Computed values

Crystal; Space group; Theory; E_coh (SOC) [eV per atom]; measured
tantalum pentoxide; P2/m, #10; r²SCAN; 7.24; Ta2O5 (rhombic): cohesive energy 7.1745 eV per atom (0 K)
ScHfNiRu; F-43m, #216; r²SCAN; 5.77; -
CaIrPt; Imma, #74; r²SCAN; 5.30; -
Li3IrH4; Cmcm, #63; r²SCAN; 3.03; -
Ta2O2(SO4)3; Pna2_1, #33; r²SCAN; 5.25; -
Rb3IrO6; P4/mnc, #128; r²SCAN; 3.65; -
WNi3Rh2; Cmmm, #65; r²SCAN; 5.37; -
hafnium oxysulfate; C2/c, #15; r²SCAN; 5.72; -
Li3TaS4; P-43m; r²SCAN+rVV10; 4.41; -
Ca4Ta2O9; Pbcn; r²SCAN; 6.55; -
RbPt2F11; Ibam; r²SCAN; 3.17; -
K2HfWO6; Fm-3m; r²SCAN; 6.02; -
Na3OsN3; Cmcm, #63; r²SCAN; 3.89; -
scandium tungstate; P2/c, #13; r²SCAN; 6.58; -
platinum dioxide; R-3m, #166; r²SCAN+rVV10; 4.38; -
TaNiRhZn; I-4m2, #119; r²SCAN; 5.14; -